Computed values

Crystal; Space group; Case; Theory; Remark; Result; expt.
Mo5B2P; Fmmm; As-on-P substitution, 1 of 4 replaced; DFT-HSE06; -; density of states within about 0.4 eV of the Fermi level 0.508 states/eV per atom; -
NbW3CN3; Cm; Bi-on-W substitution (next to 1 C and 5 N), 1 of 9 replaced; DFT-PBEsol; -; substitution energy 5.11 eV; -
Ba2AgSi; -; (11-20)-cut slab, ~9 Å thick, indexed on the ordered crystal's axes; DFT-r2SCAN; -; work function 2.43 eV; -
Sc5AlN6; P-3m1; neutral O interstitial, 48-atom cell, from the pure elements; DFT-PBEsol; -; formation energy 0.65 eV; -
MnAu5Zn2; Pbam; neutral Mn vacancy, 32-atom cell; PBEsol+DMFT; -; "largest lasting moment of a d shell in the paramagnet 3.766 μB; largest instantaneous moment of a d shell 3.863 μB"; -
SrCaGaSi; Amm2; W-on-Ca substitution, 1 of 7 replaced; r2SCAN+SOC; -; density of states within about 0.4 eV of the Fermi level 0.474 states/eV per atom; -
CoAg; P3m1; (11-20) face, 6.7 Å thick; DFT-r2SCAN; -; surface energy 1.22 J/m2; -
TiTaRu6; P4/mmm; neutral C in an interstitial position, periodic cell with 32 atoms; DFT-PBEsol; -; density of states within about 0.4 eV of the Fermi level 1.003 states/eV per atom; -
strontium hafnate; R-3c; neutral Sr-on-Hf antisite, periodic cell with 40 atoms; DFT-PBEsol; -; "theoretical widest gap near the Fermi level 3.684 eV; theoretical gap between filled and empty levels 0.000 eV"; undoped SrHfO3 (cubic perovskite, Pm-3m): band gap 6.1 eV
In2PSb; C2; (100) surface, 17.5 Å film; DFT-HSE06; -; theoretical band gap 1.17 eV; -
RbCu2Br3; Cmcm; I-on-Br substitution (4-fold site), 1 of 12 replaced; DFT-r2SCAN; -; substitution energy 0.36 eV; -
In3Ga3As4Sb2; Pmm2; -; PBEsol0+SOC; -; "theoretical widest gap near the Fermi level 0.729 eV; theoretical gap between filled and empty levels 0.729 eV"; -
silver zinc phosphate; I-4; Sn-on-P substitution, 1 of 5 replaced; vdW-DF-C09; doubtful: it includes the strain energy of another functional's geometry; substitution energy 5.04 eV; -
BaIr2As2; I4/mmm; (101) surface, 15.4 Å film; DFT-HSE06; -; work function 3.85 eV; -
InGaAl4Sb6; P1; neutral missing Sb atom (site 5 of 6), 24-atom cell, chemical potentials of the pure elements; TPSS; doubtful: it includes the strain energy of another functional's geometry; formation energy 2.67 eV; -
Ca2MnBr6; -; neutral Mn-on-Ca antisite in a sheet, periodic cell with 27 atoms; DFT-r2SCAN; -; "height between the outermost atoms 3.171 Å; mean outward shift of the defect site's first shell of neighbours -0.164 Å; largest shift of a host atom 0.179 Å"; -